Calculated properties

Calculations on an N atom (in C6H19N3OTa; bonded to 2 C and Ta, and to Hf of the surface) of the adsorbed product of the step O-Ta(NMe2)4* + H2O → O-Ta(NMe2)3(OH)* + HNMe2 (earlier: Ta(NMe2)5 binds at O-H and loses NMe2 as HNMe2) on hydroxylated m-HfO2(-111) with terminal and bridging OH coverages of 2.3 and 2.3 nm⁻² (adsorbed at a surface density of 0.76 × 10¹⁴ per cm²) with PBEsol ΔSCF on r2SCAN+rVV10 geometries (remark: not checked against measurements; the product may have lower forms) yield a core-level N 1s binding-energy shift relative to N bonded to 2 C and Ta in gaseous Ta(NMe2)5, a mean over 5 such atoms of 0.32 eV.

Calculations on the band of the rock of CH3 bonded to C (mixed with the rock of CH3 bonded to N; one mode per cell) at the reacting site after the step (O)2Hf(NEtMe)2* + H2O → (O)2Hf(NEtMe)(OH)* + HNEtMe (earlier: Hf(NEtMe)4 binds at O-H and loses NEtMe as HNEtMe, then the grafted group loses NEtMe as HNEtMe to another O-H) on amorphous SiO2 with 4.1 OH per nm² (1.5 nm² cell) with r2SCAN+rVV10 (remark: such values missed their lab check in r2SCAN+rVV10; one small patch, and a learned potential made the glass; the product may have lower forms) yield a harmonic wavenumber of 1102 cm⁻¹.